Computed values

Crystal & Symmetry & Method & Remark & Result \\
\hline
EuCs2O2 & P-1, #2 & DFT (r2SCAN) & - & V/N 35.4 Å^3/atom \\
Sn2V6C & P-3m1, #164 & DFT-PBEsol & - & K_0 169 GPa \\
ZnMn2Sr2As2O2(105) & I4/mmm, #139 & DFT (r2SCAN) & - & surface energy per unit area 0.82 J m⁻² \\
Ga3Ge2 & C2/c, #15 & DFT (r2SCAN) & - & formation energy from the elements 0.04 eV/atom \\
RuO(PO4) & C2/c & DFT (r2SCAN) & - & stabilization energy of the best altermagnetic state over the best non-altermagnetic state -30.8 meV per magnetic atom \\
BiSbTe3 & P21/m & r2SCAN+rVV10 & - & computed VBM–CBM gap 0.48 eV \\
HfCu4O4 & Pcca, #54 & DFT (r2SCAN) & - & net spin moment 0.00 μB/atom \\
TaSnLuBa3O9 & P3m1, #156 & hybrid DFT (HSE06) & - & computed VBM–CBM gap 5.46 eV \\
MnPo & P4/nmm & DFT (r2SCAN) & - & net spin moment 0.00 μB/atom \\
Pb4OSe3 & Pm-3m, #221 & r2SCAN+rVV10 & - & V/N 26.7 Å^3/atom \\
SnRh3 & Pm-3m, #221 & DFT (r2SCAN) & - & modulus of rigidity 73 GPa; Young's modulus 197 GPa \\
Ni6NdCa & R3m, #160 & DFT (r2SCAN) & - & formation energy from the elements -0.21 eV/atom \\
Nb2SeS2 & C2221, #20 & r2SCAN+rVV10 & - & net spin moment 0.00 μB/atom \\
Lu2VO5 & P21/m & r2SCAN+U & the magnetic order is undecided & net spin moment 0.12 μB/atom \\
CuPd2Co2V3 & P4/mmm, #123 & DFT-PBEsol & - & formation energy from the elements -0.18 eV/atom \\
PtAg4Se3 & R-3, #148 & r2SCAN+rVV10 & - & D_calc 9.04 g cm⁻³; energy above the convex hull of competing phases 39 meV/atom; cohesive energy 3.54 eV/atom; DOS(E_F) 0.13 per eV per atom \\
Al3LaTe6 & P21/c, #14 & r2SCAN+rVV10 & - & net spin moment 0.00 μB/atom \\
NiHg2CuO4 & P2/c, #13 & DFT (r2SCAN) & - & V/N 12.9 Å^3/atom \\
Ba2FeRh4B4 & Fmmm & DFT (r2SCAN) & - & D_calc 7.91 g cm⁻³; energy above the convex hull of competing phases 148 meV/atom; cohesive energy 5.40 eV/atom; DOS(E_F) 0.16 per eV per atom \\
L12 Mn3Sb & Pm-3m & DFT (r2SCAN) & - & D_calc 7.28 g cm⁻³; energy above the convex hull of competing phases 60 meV/atom; cohesive energy 3.13 eV/atom; DOS(E_F) 0.76 per eV per atom \\
antiperovskite Co3MgC & - & DFT (r2SCAN) & - & modulus of rigidity 107 GPa; Young's modulus 268 GPa \\
MnLa2BaO6 & Cmc21, #36 & r2SCAN+U & - & formation energy from the elements -3.02 eV/atom \\
Li2O & Fddd, #70 & hybrid DFT (HSE06) & - & computed lowest direct bandgap 5.52 eV \\
Ge2Te & Pmmn, #59 & r2SCAN+rVV10 & - & formation energy from the elements 0.07 eV/atom \\